First-principles data

Calculations on ordered Ca0.5Sr0.5TiO3 (Fm-3m, no. 225) with rigid-ion Morse (force field) yield an incompressibility of 173 GPa.

Calculations on antifluorite Li2S (Fm-3m, no. 225) with PBE+D4 yield an incompressibility of 44 GPa. Experimentally, Li2S (Fm-3m) has a bulk modulus of 52 GPa.

Calculations on bcc Fe (Im-3m, no. 229) with SevenNet-l3i5 (machine-learned potential) yield an incompressibility of 103 GPa. As measured, it has a bulk modulus of 169.8 GPa (293 K, soft iron).

With PET-MAD-S 1.6+D3(BJ) (machine-learned potential), we obtain for ordered InSe0.75S0.25 (P3m1, no. 156) an incompressibility of 30 GPa.